r2SCAN meta-GGA gives InMo3O6 (space group P1) a magnetic moment per atom of 0.00 μ_B/atom. r2SCAN meta-GGA predicts that orthorhombic BaLuCuS₃ (space group No. 63) has a magnetic moment per atom of 0.00 μ_B/atom. r2SCAN+rVV10 gives Bi4O4Se3 (space group Amm2) a magnetic moment per atom of 0.00 μ_B/atom. r2SCAN+U predicts that Ba16Y7CuMo8O48 (space group I4mm) (remark: the magnetic order is undecided) has a magnetic moment per atom of 0.00 μ_B/atom.